formula & space group & case & method & result \\
\hline
scandium nitride & Fm$\bar{3}$m & - & PBEsol & density of states within about 0.4 eV of the Fermi energy 0.042 states/eV per atom \\
Fe4Sb2TeSe & P-6m2 & 1 + 1 superlattice & r2SCAN & density of states within about 0.4 eV of the Fermi energy 0.863 states/eV per atom; spin polarization near the Fermi level -45.35 %; highest spin magnetic moment among all atomic sites 2.416 μ_B \\
Mo-Ir-Pt compound Mo$_{6}$IrPt & P$\bar{4}$m2 & m/n superlattice, m = 2, n = 2 & PBE & density of states within about 0.4 eV of the Fermi energy 1.052 states/eV per atom \\
Zr$_{2}$MoWN$_{4}$ (zirconium molybdenum tungsten nitride) & P$\bar{6}$m2 & m/n superlattice, m = 1, n = 1 & WC & density of states within about 0.4 eV of the Fermi energy 0.427 states/eV per atom \\